Computed values

Crystal, Symmetry, System, Method, Remark, Result
Al2 O6 Sn1 Zn1, "R3, rhombohedral", "neutral Zn on the Al site (site 2 of 2), 40-atom cell, chemical potentials of the pure elements", PBEsol, -, E_form 5.94 eV
C1 Ti1 Zr2, "P-6m2, hexagonal", "N at the C position, 1/8 substitution", r²SCAN+SOC, "doubtful: the average over energy may be far from the value at the Fermi level itself, and can even change the other way", DOS within ~0.4 eV of EF 0.779 states/eV per atom
Si4 V1 W1, "P4/mmm, tetragonal", "Ge at the Si position (next to 5 Si, 1 V and 4 W), 1/16 substitution", PBEsol, -, energy of substitution 0.67 eV
As1 Fe3(10-10) slab, "P6_3/mmc, hexagonal", 13.0 Å thin film, HSE03, -, magnetic moment 2.12 μB/atom
hexagonal YGaO3, "P6_3cm, hexagonal", -, mBEEF, -, calculated largest eigenvalue gap in the neighborhood of the Fermi level 3.803 eV; calculated gap between the highest occupied and lowest unoccupied levels 3.803 eV
Pt1 Ru1, "P4/mmm, tetragonal", -, PBEsol, -, DOS within ~0.4 eV of EF 1.306 states/eV per atom
Mo1 Si4 Ti3, "Cmc2_1, orthorhombic", -, WC, doubtful: it includes the strain energy of another functional's geometry, formation energy from the elements -0.70 eV atom⁻¹
Pd1 Pt4 Zr1(010) slab, "Cmcm, orthorhombic", 5.9 Å thin film, PBEsol, -, DOS within ~0.2 eV of EF 0.805 states/eV per atom
Nb3IrPt2, P4/mmm, "(110) surface, 7.9 Å film", PBEsol, -, work function 4.57 eV
CsTlTaCl6, P3m1, -, PBEsol, doubtful: the cell and its end members may not have kept one structure, enthalpy of mixing ΔH_mix from the P-3m1 end members Cs2TaCl6 and Tl2TaCl6 1.043 meV atom⁻¹
Al1 Cu1 Pd1 Zn1, "P4mm, tetragonal", "neutral Zn monovacancy, calculated in a cell of 32 atoms", r2SCAN, -, DOS within ~0.4 eV of EF 0.278 states/eV per atom
Sc3In2AlN6, P-3m1, "neutral In vacancy, 36-atom cell", r2SCAN, "doubtful: the moment doesn't fit the electron count, so bands are partly filled on this k-mesh", net spin magnetisation per cell 1.697 μB; maximum spin magnetic moment on a single atom 0.167 μB
Pt2 Rh1 Ti3(101) slab, "P4/mmm, tetragonal", 10.9 Å thin film, HSE06, -, calculated bandgap energy 0.00 eV
LaRu2SiAs, I4mm, -, r2SCAN, -, formation energy from the elements -0.95 eV atom⁻¹
La4 Mg3 Sc1, "P4/mmm, tetragonal", -, PET-OMat-S (machine-learned potential), -, Hill shear modulus 15.95 GPa; Hill Young's modulus EH 41.14 GPa; C11 41.93 GPa; C12 26.80 GPa; C13 29.54 GPa; C33 38.03 GPa
In2 Se5, "I4/m, tetragonal", "neutral In monovacancy, calculated in a cell of 28 atoms", HSE06, -, calculated largest eigenvalue gap in the neighborhood of the Fermi level 1.294 eV; calculated gap between the highest occupied and lowest unoccupied levels 0.078 eV; net spin magnetisation per cell 2.999 μB; maximum spin magnetic moment on a single atom 0.218 μB
Ba2Nb5O9, P4/mmm, "Hf substituting for Ba, 1 in 4", PBEsol, -, DOS within ~0.4 eV of EF 0.291 states/eV per atom
Se4 Sn1 Zn2, "I-4, tetragonal", "Pb at the Sn position, 1/5 substitution", HSE06, doubtful: it includes the strain energy of another functional's geometry, energy of substitution 0.90 eV
ordered SrSe0.8Te0.2(001) slab, "I4/m, tetragonal", 9.4 Å thin film, BEEF-vdW, doubtful: it includes the strain energy of another functional's geometry, surface formation energy 0.38 J/m2
Bi1 Zr8, "I4/mmm, tetragonal", -, r2SCAN, -, a 9.920 Å; c lattice constant 4.272 Å
rock-salt TiC, -, "Ge at the C position, 1/27 substitution", r2SCAN, -, DOS within ~0.4 eV of EF 0.152 states/eV per atom
O2 Si1, "Ibam, orthorhombic", "H at the O position (site 1 of 2), 1/36 substitution", r2SCAN, -, net spin magnetisation per cell 1 μB; maximum spin magnetic moment on a single atom 0.135 μB
Cu2 Mg1 Sn1 Te4, "I-42m, tetragonal", -, M06-SX, -, calculated gap between the highest occupied and lowest unoccupied levels 1.152 eV
perovskite CaSnO3, -, "Fe at the Sn position, 1/8 substitution", r2SCAN, -, net spin magnetisation per cell 4 μB; maximum spin magnetic moment on a single atom 3.316 μB
Al2 Ca1 O4, "P2_1/m, monoclinic", "Rh at the Ca position, 1/4 substitution", r2SCAN, -, net spin magnetisation per cell 3 μB; maximum spin magnetic moment on a single atom 2.284 μB
As2 B5 In1 N4, "Cm, monoclinic", "neutral B monovacancy (site 1 of 5), 36-atom cell, chemical potentials of the pure elements", r2SCAN, -, E_form 0.82 eV
In1 Ni5, "Cmmm, orthorhombic", -, PBEsol, -, bulk modulus K 192 GPa
Mg4 Mn1 Pd5, "P4/mmm, tetragonal", -, PBEsol, not the ground state, lowest q = 0 optical phonon frequency ν_opt (minus sign if imaginary) 56.75 cm⁻¹
Ba3 N2 O1 Zn1(110) slab, "P4/mmm, tetragonal", 14.4 Å thin film, WC, doubtful: it includes the strain energy of another functional's geometry, surface formation energy 0.39 J/m2
TiPd4, I4/m, "(110) surface, 8.7 Å film", r²SCAN-L, -, DOS within ~0.2 eV of EF 0.750 states/eV per atom
Ge1 Mo1 Si1, "P3_212, trigonal", -, vdW-DF3-opt1, -, enthalpy of mixing ΔH_mix from the P6222 end members MoSi2 and MoGe2 28.18 meV atom⁻¹
B2 VTc(110) slab, -, 10.6 Å thin film, r²SCAN+SOC, -, work function 4.68 eV